Calculated properties

crystal & system & theory & remark & ¹⁷O quadrupolar coupling constant C_Q [MHz] & η (EFG) \\
\hline
amorphous InGaZnO$_{4}$ & O atom (of a hydroxyl; neighbours In at 2.10 Å (which has 5 O), Ga at 2.22 Å (5 O), In at 2.28 Å (7 O); H at 1.011 Å; 1.01 Å from the defect) at interstitial H (charge -1; as a hydroxyl; nearest metals In at 2.4 Å, Zn at 2.5 Å, Ga at 2.6 Å, Zn at 2.9 Å and In at 3.0 Å) & LAK on r²SCAN geometries & such values missed their lab check; a learned potential made the glass; the structure isn't a minimum in HSE06; it may ionize in a larger cell; metals trap two of the electrons, and in HSE06 such forms are almost never as stable as charge +1; the sign means little, as η is near 1 & 5.51 & 0.91 \\